r²SCAN+U run on W3O8 (Cmmm) finished: nearest neighbours (W–O) = 1.89 Å